Calculated properties

Crystal; Case; Method; Result
the first transition state in the aqueous cleavage of the Al-N bond of Al(NH2)2(NH3)-NHAl(NH2)2(NH3) (a cluster model of AlN) by HF with H3O⁺; "3 further explicit waters, etchant at 1 mol/L, its parts already together, a path on which the metal first binds the new group; at this point: Al-F forms"; B3LYP-D4/C-PCM; "distance between the central Al and the leaving N 1.951 Å; imaginary frequency magnitude 109 cm-1; Al-F distance (forming bond) 2.866 Å; angle between the incoming and leaving groups at the reaction center 86 °"
TS2 of H2O2-mediated oxidation of the Al-N bond in the AlCl2(H2O)-NH2 cluster (AlN model) in aqueous solution; "3 further explicit waters, etchant at 1 mol/L, multistep oxidation; at this point: N-O forms, Al-N breaks, O-O breaks and 2 H transfers"; B3LYP-D4/C-PCM; "distance between the central Al and the leaving N 2.564 Å; imaginary frequency magnitude 491 cm-1"
protonolysis reaction Al(CH3)(NH2)2(g) + NH3(g) → Al(NH2)3(g) + CH4(g); -; ωB97X-D3(BJ); "d(Al–N) of the new bond in the first product 1.77 Å; Mayer bond order between the newly bonded Al and N atoms in the first product 1.17; Hirshfeld stockholder charge on the first product's aluminum atom 0.60 e; H-C distance (new bond, second product) 1.10 Å; H-C Mayer BO (bond formed, product 2) 1.00"
reactant complex of the gas-phase ligand exchange Zr(N(CH3)2)4 + Al(CH3)3 → Zr(N(CH3)2)3(CH3) + Al(N(CH3)2)(CH3)2; in the singlet electronic state; ωB97X-D3(BJ); "Al–N distance (bond formed in the reaction) 1.93 Å; Al–N Mayer BO (bond made in the reaction) 0.53"
1st intermediate of Al-N cleavage by aq. HF2⁻ (AlF2(H2O)-NHAl(OH)2(H2O), cluster model for AlN); "3 further explicit waters, etchant at 1 mol/L, a path on which the metal first binds the new group; at this point: with the bond whole and a new group other than water on the metal"; B3LYP-D4/C-PCM; distance between the central Al and the leaving N 1.933 Å
gas-phase protolysis Al(CH3CH(CH3)O)(CH3)(NH2) + NH3 → Al(CH3CH(CH3)O)(NH2)2 + CH4; -; ωB97X-D3(BJ); "d(Al–N) of the new bond in the first product 1.77 Å; Mayer bond order between the newly bonded Al and N atoms in the first product 1.20; Hirshfeld stockholder charge on the first product's aluminum atom 0.62 e; H-C distance (new bond, second product) 1.10 Å; H-C Mayer BO (bond formed, product 2) 1.00"